Calculated properties

Q: What does r2SCAN give for a (30-32) slab of hexagonal LuPdIn in P-62m, #189?
A: The surface energy γ is 1.2 J m-2.